We ran transition-state theory on rev-vdW-DF2//r²SCAN+rVV10 (no better than guessing on published processes) on the initial uptake of HfCl4 after the inhibitor bis(dimethylamino)dimethylsilane (100 Pa; a layer with a one-molecule gap in each cell wherever it stays) on clean Cu(111) vs. hydroxylated m-ZrO₂(1̄11) with 4.5 bridging OH/nm² (at 10 Pa precursor) (remark: this method missed its lab check on sticking probabilities; first steps on ideal surfaces, not a film's selectivity; the limits are for a further step that takes 1 s or no time; this approach missed its lab check on selectivity; uptake on ZrO2 may be too high) and found that its log10 uptake-rate ratio, Cu(111) over ZrO₂, at 150 °C (lower bound) is -8.8 and its upper bound of log_10(r_Cu(111)/r_ZrO₂), r = uptake rate, at 150 °C is 0.0.